DFT results

intermetallic PtHgIn (P3m1, trigonal), P3m1 chemical order, 33% hetero-pairs; r2SCAN; crystal density 12.71 g/cc; avg. NN distance r$_{NN}$ 2.743 Å; a-axis lattice constant 4.590 Å; unit-cell edge length c 10.96 Å
B6N5As (Cm); r2SCAN; crystal density 4.099 g/cc; avg. NN distance r$_{NN}$ 1.606 Å; a-axis lattice constant 10.08 Å; cell length b 2.687 Å; unit-cell edge length c 6.533 Å; angle β between the conventional lattice vectors a and c 106.2 deg
AlB$_{3}$P$_{4}$ (Imm2, orthorhombic); PBE+D3(BJ); crystal density 2.268 g/cc; avg. NN distance r$_{NN}$ 1.910 Å; a-axis lattice constant 3.336 Å; cell length b 13.46 Å; unit-cell edge length c 5.977 Å; average distance from the P site to the atoms in its nearest-neighbour shell 1.911 Å
niobium iron phosphide (NbFeP) (F$\bar{4}$3m, cubic); r2SCAN; crystal density 7.071 g/cc; avg. NN distance r$_{NN}$ 2.393 Å; a-axis lattice constant 5.527 Å; average of the 4 shortest interatomic distances from the P site 2.393 Å
gallium indium nitride (Ga$_{2}$InN$_{3}$) (P$\bar{3}$m1, trigonal); PBEsol; crystal density 7.842 g/cc; avg. NN distance r$_{NN}$ 2.160 Å; a-axis lattice constant 3.087 Å; unit-cell edge length c 7.601 Å; average of the 6 shortest interatomic distances from the Ga site 2.142 Å
cubic perovskite barium titanate, +1.2% (001) biaxial strain; r2SCAN; crystal density 5.968 g/cc; avg. NN distance r$_{NN}$ 2.168 Å; shortest Ba–neighbor distance in the first coordination shell 2.832 Å; longest Ba–neighbour distance in the first coordination sphere 2.861 Å; out-of-plane strain ε$_{⊥}$ for the (001) orientation -0.831 %; vs measured: unstrained BaTiO3 (cubic, Pm-3m): density = 6.017 g/cm³ (above 393 K)
germanium carbide (P6$_{3}$/mmc, hexagonal); rev-vdW-DF2; crystal density 4.327 g/cc; avg. NN distance r$_{NN}$ 1.867 Å; a-axis lattice constant 3.234 Å; unit-cell edge length c 7.175 Å; average of the 3 shortest interatomic distances from the Ge site 1.867 Å
Pb4Sb2O (I4/mmm); PBEsol; crystal density 9.367 g/cc; avg. NN distance r$_{NN}$ 2.717 Å; a-axis lattice constant 4.867 Å; unit-cell edge length c 16.29 Å; average distance from the Pb site to the atoms in its nearest-neighbour shell 2.528 Å